According to PBEsol, NaLiAu2Br4 (P2/m) (remark: doubtful) has an orientationally averaged effective hole mass (harmonic average) of 1.363 m_0.
At the HSE06 level, a film, in (010) orientation, of FeReP (around 8 Å in thickness) (remark: doubtful) shows a work function of 4.76 eV.
According to HSE06, the (101) surface plane of tetragonal AgTi<sub>2</sub>Zr<sub>3</sub> (P4/mmm) (film thickness 11.9 Å) has a work function of 3.54 eV.
According to PET-OMat-S (machine-learned potential), monoclinic ordered HfTa<sub>1.5</sub>Nb<sub>1.5</sub>C<sub>4</sub> (C2/m) has a bulk modulus B of 281 GPa.
According to r²SCAN+rVV10, neutral Va<sub>S</sub> (site 2 of 4) in orthorhombic ReNb<sub>2</sub>TaS<sub>8</sub> (Imm2) (24-atom host supercell) has an avg. 1NN radial relaxation around the defect (+ outward, − inward) of 0.142 Å and a maximum host-atom displacement of 0.358 Å.
According to LDA, N<sub>O</sub> in tetragonal NiTeO (P4/nmm) (25% N substitution) has a DOS near E<sub>F</sub> (about ±0.4 eV) of 0.694 states/eV per atom.
According to r2SCAN, Ta<sub>V</sub> (site 1 of 3) in triclinic V<sub>3</sub>TiO<sub>8</sub> (P1) (1 out of 9) has an energy of substitution of -1.98 eV.
According to HSE06, InAlGa2P3As (Pm) has a computed electronic band gap of 1.87 eV.